DFT results

* monoclinic HfO2 (P21/c), Ta on Hf's site next to Zr on Hf's site, charge -1, spin 1, about C1 symmetry, nucleus: Hf with 7 O at 2.04 to 2.26 Å, 3.4 Å from the atom with the most spin: DFT-HSE06 (remark: hardly checked against measurements for such a metal; the isotropic part lacks core polarization) smallest-magnitude principal value of the ¹⁷⁷Hf hyperfine tensor 6.17 MHz, hafnium-177 hyperfine interaction tensor eigenvalue with the middle absolute value 6.50 MHz, largest-magnitude principal value of the ¹⁷⁷Hf hyperfine tensor 6.63 MHz